Computed values

Calculations on B2 In1 Mn1 O6 (P1̄, no. 2) with GW (G0W0 from r2SCAN) yield a theoretical band gap E_g of 3.0 eV.